We ran HSE06 on r2SCAN+rVV10 geometries on Hf0.5Zr0.5O2 (polar orthorhombic Pca2₁) doped with Mg on 3.12% of the cation sublattice and charge-balanced by vacancies on 1.56% of O sites (uniform switching with polar-spacer interchange, (111) film, ε_biax = -1%, one quasirandom Zr16Hf15MgO63 cell) (remark: not checked against measurements) and found that its switching barrier is 51.6 meV per formula unit.
When polar orthorhombic (Pca21) Hf0.5Zr0.5O2 with Si on 6.25% of the cation sites ((001) film at -3% biaxial strain, one quasi-random Hf15Zr15Si2O64 cell, lowest unconstrained path found for polarization reversal in 32 formula units) is calculated with HSE06 on r2SCAN+rVV10 geometries (remark: not checked against measurements), the switching barrier is 18.6 meV per formula unit.
When ZrO2 (polar orthorhombic Pca2₁) doped with Al on 6.25% of the cation sublattice and charge-balanced by vacancies on 1.56% of O sites (film orientation (001), biaxial strain -3%, one Zr30Al2O63 SQS, switching path: uniform, via Pbcm, oxygen through the cation planes) is calculated with PBEsol (remark: not checked against measurements), the switching barrier is 98.0 meV per formula unit, the energy of the reversed state relative to the start, with the dopants left in place is 17.2 meV per formula unit and the spontaneous polarization (half the charge switched along c) is 65.9 μC/cm².
When the polar Pca2₁ phase of ZrO2 with 3.12 cat.% In and 3.12 cat.% Ta (zero stress, single Zr30InTaO64 SQS, homogeneous polarization switching via Pbcm, O ions crossing the cation planes) is calculated with HSE06 on r2SCAN+rVV10 geometries (remark: not checked against measurements), the switching barrier is 163.9 meV per formula unit.
We ran r²SCAN on Zn-Zr co-doped wurtzite GaN with 12.5% Zn and 12.5% Zr on the cation sites (no applied stress, one quasirandom Ga36Zn6Zr6N48 supercell, lowest-energy route found for polarity inversion of 48 f.u., path unconstrained) (remark: not checked against measurements) and found that its switching barrier is 86.8 meV per formula unit.
We ran LDA on Hf0.5Zr0.5O2 (polar orthorhombic Pca2₁) doped with Y on 6.25% of the cation sublattice and charge-balanced by vacancies on 1.56% of O sites (film orientation (001), biaxial strain 0%, one Hf15Zr15Y2O63 SQS, switching path: uniform, via Pbcm, oxygen through the cation planes) (remark: not checked against measurements) and found that its switching barrier is 149.6 meV per formula unit, its energy of the reversed state relative to the start, with the dopants left in place is 3.0 meV per formula unit and its spontaneous polarization (half the charge switched along c) is 66.6 μC/cm².
We ran LDA on Li-In co-doped wurtzite ZnO with 4.17% Li and 4.17% In on the cation sites (σ = 0, Zn44Li2In2O48 SQS (one configuration), homogeneous P reversal, wurtzite → h-BN-like → inverted wurtzite) (remark: not checked against measurements) and found that its switching barrier is 103.8 meV per formula unit, its energy of the reversed state relative to the start, with the dopants left in place is 0.6 meV per formula unit and its spontaneous polarization (half the charge switched along c) is 86.8 μC/cm².
We ran LDA on silicon-doped Hf0.5Zr0.5O2 in the polar Pca2_1 phase, Si on 3.12% of cation sites (no applied stress, one quasirandom Zr16Hf15SiO64 supercell, single-domain homogeneous reversal by way of the T phase (P4_2/nmc)) (remark: not checked against measurements) and found that its switching barrier is 31.3 meV per formula unit, its energy of the reversed state relative to the start, with the dopants left in place is 0.2 meV per formula unit and its spontaneous polarization (half the charge switched along c) is 53.0 μC/cm².
We ran HSE06 on r2SCAN+rVV10 geometries on polar orthorhombic (Pca21) Hf0.5Zr0.5O2 with uncompensated vacancies on 1.56% of the O sites ((001) film at -2% biaxial strain, one quasi-random Hf16Zr16O63 cell, uniform polarization reversal with the polar and spacer layers swapping roles) (remark: not checked against measurements) and found that its switching barrier is 57.7 meV per formula unit.
When HfO2 (polar orthorhombic Pca2₁) doped with Ca on 3.12% of the cation sublattice and charge-balanced by vacancies on 1.56% of O sites (film orientation (111), biaxial strain -1%, one Hf31CaO63 SQS, switching path: uniform, via Pbcm, oxygen through the cation planes) is calculated with LDA (remark: not checked against measurements), the switching barrier is 156.2 meV per formula unit, the energy of the reversed state relative to the start, with the dopants left in place is 0.1 meV per formula unit and the spontaneous polarization (half the charge switched along c) is 65.3 μC/cm².
We ran HSE06 on r2SCAN+rVV10 geometries on ZrO2 (polar orthorhombic Pca2₁) doped with Ba on 3.12% of the cation sublattice and charge-balanced by vacancies on 1.56% of O sites (film orientation (001), biaxial strain +3%, one Zr31BaO63 SQS, switching path: uniform, via Pbcm, oxygen through the cation planes) (remark: not checked against measurements) and found that its switching barrier is 188.4 meV per formula unit.
We ran LDA on La-doped wurtzite GaN with La on 8.33% of cation sites (film orientation (0001), -3% biaxial strain, single quasi-random Ga44La4N48 supercell, lowest unconstrained path located for switching 48 formula units) (remark: not checked against measurements) and found that its switching barrier is 95.8 meV per formula unit.
We ran r²SCAN on HfO2 (Pca2₁) ((001) thin film, -1% biaxial misfit strain, collective polarization reversal with the roles of the polar and spacer layers interchanged) (remark: not checked against measurements) and found that its switching barrier is 88.6 meV per formula unit and its spontaneous polarization (half the charge switched along c) is 55.4 μC/cm².
We ran LDA on polar orthorhombic (Pca21) ZrO2 with Ce on 6.25% of the cation sites ((001) film at -1% biaxial strain, one quasi-random Zr30Ce2O64 cell, uniform polarization reversal with oxygen crossing the cation planes, through Pbcm) (remark: not checked against measurements) and found that its switching barrier is 128.0 meV per formula unit, its energy of the reversed state relative to the start, with the dopants left in place is -0.2 meV per formula unit and its spontaneous polarization (half the charge switched along c) is 68.5 μC/cm².
We ran r²SCAN on polar orthorhombic (Pca21) ZrO2 with Sc on 6.25% of the cation sites and compensating vacancies on 1.56% of the O sites ((001) film at +1% biaxial strain, one quasi-random Zr30Sc2O63 cell, uniform polarization reversal through the tetragonal structure) (remark: not checked against measurements) and found that its switching barrier is 32.6 meV per formula unit, its energy of the reversed state relative to the start, with the dopants left in place is 4.7 meV per formula unit and its spontaneous polarization (half the charge switched along c) is 44.1 μC/cm².
We ran PBEsol on polar orthorhombic (Pca21) ZrO2 with Ti on 6.25% of the cation sites ((111) film at 0% biaxial strain, one quasi-random Zr30Ti2O64 cell, lowest unconstrained path found for polarization reversal in 32 formula units) (remark: not checked against measurements) and found that its switching barrier is 31.6 meV per formula unit.
When polar orthorhombic (Pca21) HfO2 with Si on 6.25% of the cation sites ((111) film at -2% biaxial strain, one quasi-random Hf30Si2O64 cell, uniform polarization reversal through the tetragonal structure) is calculated with HSE06 on r2SCAN+rVV10 geometries (remark: not checked against measurements; the path passes a structure below both polar states; the tetragonal structure is distorted), the switching barrier is 3.7 meV per formula unit.
We ran r2SCAN+rVV10 on Ga-doped wurtzite Al0.75Sc0.25N with Ga on 16.7% of cation sites ((0001) layer under equibiaxial strain of 0%, one Al28Sc12Ga8N48 special quasi-random cell, domain-wall-free polarity inversion through the h-BN-like layered structure) (remark: not checked against measurements) and found that its switching barrier is 331.5 meV per formula unit and its energy of the reversed state relative to the start, with the dopants left in place is 4.8 meV per formula unit.
We ran HSE06 on r2SCAN+rVV10 geometries on Lu-doped wurtzite AlN with Lu on 16.7% of cation sites ((0001) layer under equibiaxial strain of -2%, one Al40Lu8N48 special quasi-random cell, domain-wall-free polarity inversion through the h-BN-like layered structure) (remark: not checked against measurements) and found that its switching barrier is 537.9 meV per formula unit.
When polar orthorhombic (Pca21) HfO2 with Ta on 3.12% of the cation sites and N on 1.56% of the anion sites (stress-free, one quasi-random Hf31TaO63N cell, lowest unconstrained path found for polarization reversal in 32 formula units) is calculated with r²SCAN (remark: not checked against measurements), the switching barrier is 64.4 meV per formula unit.
When Sc-doped wurtzite AlN with Sc on 27.1% of cation sites (σ = 0, Al35Sc13N48 SQS (one configuration), homogeneous P reversal, wurtzite → h-BN-like → inverted wurtzite) is calculated with r2SCAN+rVV10 (remark: not checked against measurements), the switching barrier is 107.3 meV per formula unit and the energy of the reversed state relative to the start, with the dopants left in place is 3.0 meV per formula unit.
We ran PBEsol on HfO2 (polar orthorhombic Pca2₁) doped with Ca on 6.25% of the cation sublattice and charge-balanced by vacancies on 3.12% of O sites (no applied stress, one quasirandom Hf30Ca2O62 supercell, single-domain homogeneous reversal by way of the T phase (P4_2/nmc)) (remark: not checked against measurements; the tetragonal structure is distorted) and found that its switching barrier is 53.2 meV per formula unit, its energy of the reversed state relative to the start, with the dopants left in place is 37.1 meV per formula unit and its spontaneous polarization (half the charge switched along c) is 45.1 μC/cm².
When polar orthorhombic (Pca21) HfO2 with Si on 6.25% of the cation sites (stress-free, one quasi-random Hf30Si2O64 cell, uniform polarization reversal with oxygen crossing the cation planes, through Pbcm) is calculated with LDA (remark: not checked against measurements), the switching barrier is 172.4 meV per formula unit, the energy of the reversed state relative to the start, with the dopants left in place is 0.2 meV per formula unit and the spontaneous polarization (half the charge switched along c) is 79.0 μC/cm².
We ran r²SCAN on Zn,O-codoped wurtzite Al0.75Sc0.25N with 4.17% of the cation sites occupied by Zn and 4.17% of the anion sites by O (σ = 0, Al34Sc12Zn2N46O2 SQS (one configuration), homogeneous P reversal, wurtzite → h-BN-like → inverted wurtzite) (remark: not checked against measurements) and found that its switching barrier is 142.3 meV per formula unit and its energy of the reversed state relative to the start, with the dopants left in place is 9.9 meV per formula unit.